{"compound": "titanium tantalum niobium carbide (TiTaNb2C4)", "space_group": "#99", "system": "(1 1 0) slab, 6.6 Å film", "method": "DFT-r2SCAN", "density of states within about 0.2 eV of the Fermi energy [states/eV per atom]": 0.277}
{"compound": "Ni3Sn-type LaAl3", "space_group": "P63/mmc", "system": "(0001) surface, 9.2 Å film", "method": "r2SCAN+D3(BJ)", "remark": "doubtful", "density of states within about 0.2 eV of the Fermi energy [states/eV per atom]": 0.523}
{"compound": "intermetallic RuNiAl2", "space_group": "#123", "method": "DFT-r2SCAN", "density of states within about 0.2 eV of the Fermi energy [states/eV per atom]": 0.330, "Fermi-surface average of vF [10⁵ m/s]": 5.537}
{"compound": "Pt2GeSi", "space_group": "Pmn21", "system": "(100) surface, 9.1 Å film", "method": "rSCAN", "remark": "doubtful", "density of states within about 0.2 eV of the Fermi energy [states/eV per atom]": 0.375}
{"compound": "intermetallic RhNiAl2", "space_group": "#123", "method": "DFT-PBE", "density of states within about 0.2 eV of the Fermi energy [states/eV per atom]": 0.439, "Fermi-surface average of vF [10⁵ m/s]": 4.499, "G_Hill [GPa]": 78.02, "polycrystalline Young's modulus (Hill) [GPa]": 203.9, "elastic stiffness constant C11 [GPa]": 243.9, "elastic stiffness constant C12 [GPa]": 135.4}
{"compound": "CuGa2SiN4", "space_group": "#187", "method": "DFT-PBEsol", "density of states within about 0.2 eV of the Fermi energy [states/eV per atom]": 0.172}
{"compound": "intermetallic TaMo2", "space_group": "#69", "system": "(1 0 0) slab, 6.3 Å film", "method": "DFT-PBEsol", "density of states within about 0.2 eV of the Fermi energy [states/eV per atom]": 1.345}
{"compound": "ordered TaGa0.5Al0.5", "space_group": "#47", "system": "(1 1 0) slab, 4.6 Å film", "method": "DFT-PBE", "density of states within about 0.2 eV of the Fermi energy [states/eV per atom]": 0.723}
{"compound": "calcium nitride (Ca2N)", "space_group": "#166", "system": "(11-20) slab, 5.4 Å film", "method": "PBE+D3(BJ)", "density of states within about 0.2 eV of the Fermi energy [states/eV per atom]": 0.628}
{"compound": "tantalum niobium carbide (Ta2NbC3)", "space_group": "#164", "method": "DFT-PBEsol", "density of states within about 0.2 eV of the Fermi energy [states/eV per atom]": 0.304, "G_Hill [GPa]": 222.9, "polycrystalline Young's modulus (Hill) [GPa]": 548.0, "elastic stiffness constant C11 [GPa]": 619.4, "elastic stiffness constant C12 [GPa]": 173.2, "elastic stiffness constant C13 [GPa]": 219.0}
{"compound": "intermetallic TiCu", "space_group": "#187", "system": "(11-20) slab, 5.3 Å film", "method": "DFT-PBEsol", "density of states within about 0.2 eV of the Fermi energy [states/eV per atom]": 1.300}
{"compound": "HfTa2C3", "space_group": "Immm", "system": "(001) surface, 19.2 Å film", "method": "r2SCAN+rVV10", "density of states within about 0.2 eV of the Fermi energy [states/eV per atom]": 0.257}
{"compound": "B31 NiSi", "method": "DFT-PBE", "density of states within about 0.2 eV of the Fermi energy [states/eV per atom]": 0.258}
{"compound": "intermetallic AgAl", "space_group": "#187", "system": "(11-20) slab, 5.9 Å film", "method": "PBE+D3(BJ)", "remark": "doubtful", "density of states within about 0.2 eV of the Fermi energy [states/eV per atom]": 0.314}
{"compound": "delafossite PdCoO2", "system": "(11-20) slab, 8.6 Å film", "method": "RPBE", "density of states within about 0.2 eV of the Fermi energy [states/eV per atom]": 0.542}
{"compound": "HfTi3", "space_group": "P63/mmc", "system": "(0001) surface, 4.7 Å film", "method": "DFT-PBEsol", "density of states within about 0.2 eV of the Fermi energy [states/eV per atom]": 1.563}
{"compound": "cobalt nickel silicide (CoNiSi4)", "space_group": "#12", "system": "(0 0 1) slab, 19.2 Å film", "method": "DFT (LDA)", "density of states within about 0.2 eV of the Fermi energy [states/eV per atom]": 0.281}
{"compound": "RuPdGeSi", "space_group": "#4", "system": "(1 0 0) slab, 9.6 Å film", "method": "DFT-r2SCAN", "density of states within about 0.2 eV of the Fermi energy [states/eV per atom]": 0.349}
{"compound": "copper arsenide (Cu2As)", "space_group": "#129", "system": "(1 0 0) slab, 5.6 Å film", "method": "r2SCAN+rVV10", "density of states within about 0.2 eV of the Fermi energy [states/eV per atom]": 0.505}
{"compound": "ScPdSb", "system": "(110) film, about 9 Å thick (on the ordered crystal's own axes), with Ga for the outermost Sb", "method": "DFT-PBEsol", "density of states within about 0.2 eV of the Fermi energy [states/eV per atom]": 0.548}
{"compound": "ordered Zr0.5Ti0.5Si2", "space_group": "#38", "method": "AM05", "density of states within about 0.2 eV of the Fermi energy [states/eV per atom]": 0.231}
{"compound": "Sn", "space_group": "Fm-3m", "system": "(111) surface, 8.2 Å film", "method": "DFT-PBE", "density of states within about 0.2 eV of the Fermi energy [states/eV per atom]": 0.584}
{"compound": "Heusler FeCo2In", "system": "(1 1 0) slab, 4.2 Å film", "method": "DFT-PBEsol", "density of states within about 0.2 eV of the Fermi energy [states/eV per atom]": 1.275, "near-EF spin polarization [%]": -55.53, "largest on-site spin moment [μB]": 2.640}
{"compound": "Pt", "space_group": "Fm-3m", "system": "(001) surface, 5.9 Å film", "method": "PBE+SOC", "density of states within about 0.2 eV of the Fermi energy [states/eV per atom]": 1.796}
{"compound": "Ru3Ni", "space_group": "Cmc21", "system": "(110) surface, 9.0 Å film", "method": "DFT-PBE", "density of states within about 0.2 eV of the Fermi energy [states/eV per atom]": 1.480}
{"compound": "PtSn4", "space_group": "Ccce", "system": "(001) surface, 9.8 Å film", "method": "DFT-PBE", "density of states within about 0.2 eV of the Fermi energy [states/eV per atom]": 0.538}
{"compound": "Sb", "system": "film with its surfaces parallel to the (0001) planes, about 15 Å thick, with As for the outermost Sb", "method": "LDA (VWN)", "remark": "doubtful", "density of states within about 0.2 eV of the Fermi energy [states/eV per atom]": 0.165}
{"compound": "yttrium nickel silicide (YNiSi3)", "space_group": "#65", "system": "(1 0 0) slab, 5.8 Å film", "method": "DFT-PBEsol", "density of states within about 0.2 eV of the Fermi energy [states/eV per atom]": 0.495}
{"compound": "intermetallic Ni3Fe", "system": "film with its surfaces parallel to the (111) planes, about 10 Å thick, with Pd for the outermost Ni", "method": "revPBE", "density of states within about 0.2 eV of the Fermi energy [states/eV per atom]": 0.759, "largest on-site spin moment [μB]": 3.147}
{"compound": "Fe2CoNi", "space_group": "Imm2", "method": "DFT (LDA)", "density of states within about 0.2 eV of the Fermi energy [states/eV per atom]": 1.229, "Fermi-surface average of vF [10⁵ m/s]": 2.266, "near-EF spin polarization [%]": -12.79, "largest on-site spin moment [μB]": 2.158}
{"compound": "half-Heusler MgNiBi", "method": "DFT-PBE", "density of states within about 0.2 eV of the Fermi energy [states/eV per atom]": 0.494, "Fermi-surface average of vF [10⁵ m/s]": 6.507}
{"compound": "ZnSiS3", "space_group": "#160", "method": "PBE+D3(BJ)", "density of states within about 0.2 eV of the Fermi energy [states/eV per atom]": 0.236}